DFT results

Task: estimate the r2SCAN+rVV10 result for a Pd$_{20}$Te$_7$ (11$\bar{2}$0)/Ru (10$\bar{1}$1) stack.
Answer: ideal work of separation 3.50 J m-2, minimum interfacial distance 2.60 Å and contact potential difference (CPD) -0.171 eV

Task: estimate the r2SCAN+rVV10 result for P-3m1 ZrS2(0001) on I41/amd TiO2(101).
Answer: ideal work of separation 0.272 J m-2, minimum interfacial distance 2.80 Å and dipole-induced potential shift at the interface -0.0808 eV

Q: What does r2SCAN+rVV10 give for a Nb (110)/monoclinic Al$_2$O$_3$ (100) stack?
A: The minimum interfacial distance is 2.33 Å and the dipole-induced potential shift at the interface is 1.55 eV.

Q: What does r2SCAN+rVV10 with HSE06 band edges give for the BaZrO$_3$ (110)/AlInP$_2$ (100) [zincblende (110)] interface, coincidence cell 2?
A: The hole barrier from the film into the substrate is -2.89 eV and the electron barrier from the substrate into the film is -0.395 eV.

Q: What does r2SCAN+rVV10 give for a NbB$_2$ (0001)/Pr (0001) stack?
A: The ideal work of separation is 3.79 J m-2, the minimum interfacial distance is 2.59 Å and the contact potential difference (CPD) is 3.09 eV.

Task: estimate the r2SCAN+rVV10 result for I-42d CuAlSe2(110) on Fm-3m K2O(110).
Answer: ideal work of separation 1.54 J m-2, minimum interfacial distance 1.69 Å and dipole-induced potential shift at the interface 3.18 eV

Q: What does r2SCAN+rVV10 give for an AuSn$_4$ (001)/fcc Co (111) stack?
A: The ideal work of separation is 2.43 J m-2, the minimum interfacial distance is 2.51 Å and the contact potential difference (CPD) is -0.788 eV.

Q: What does r2SCAN+rVV10 give for R-3m Ba3V2O8(01-12) on F-43m BeTe(110)?
A: The ideal work of separation is 1.08 J m-2, the minimum interfacial distance is 1.59 Å and the dipole-induced potential shift at the interface is -2.67 eV.

Task: estimate the r2SCAN+rVV10 with HSE06 band edges result for the Sr$_2$B$_2$O$_5$ (101)/t-ZrO$_2$ (100) interface.
Answer: hole barrier from the film into the substrate -0.730 eV and electron barrier from the substrate into the film -0.254 eV

Q: What does r²SCAN give for a TaN/Al$_2$O$_3$ stack (remark: a learned potential made the glass; this method failed a lab check: effective work function on HfO₂)?
A: The Φ$_m$,eff is 3.75 eV.

Q: What does r2SCAN with HSE06 band edges give for the Zr/Ge (110) metal-semiconductor junction?
A: The n-type Schottky barrier height is 0.622 eV and the p-type Schottky barrier height is 0.0303 eV.

Q: What does r2SCAN+rVV10 give for a Sn (100)/MoC (10$\bar{1}$0) stack?
A: The ideal work of separation is 2.06 J m-2, the minimum interfacial distance is 2.23 Å and the contact potential difference (CPD) is -1.27 eV.

Q: What does r2SCAN+rVV10 give for a TiSi$_2$ (010) [Cmcm]/As$_2$Te$_3$ (201) stack?
A: The minimum interfacial distance is 2.59 Å and the dipole-induced potential shift at the interface is -1.05 eV.

Task: estimate the r2SCAN+rVV10 result for F-43m InP(110) on P-3m1 HfSe2(0001).
Answer: ideal work of separation 0.227 J m-2, minimum interfacial distance 3.21 Å and dipole-induced potential shift at the interface -0.0409 eV

Task: estimate the a learned potential, on a structure that it relaxed and DFT didn't result for ScZr (#187) (partner: sapphire(0001), face: (1 0 0)).
Answer: interfacial adhesion work W$_{adh}$ with α-alumina (0001) (MLIP energies and relaxed geometry, without DFT relaxation) 2.03 J m-2

Task: estimate the r2SCAN+rVV10 result for P63/mmc PtSb(10-11) on Fddd TiGe2(010).
Answer: ideal work of separation 2.24 J m-2, minimum interfacial distance 2.46 Å and contact potential difference (CPD) 0.333 eV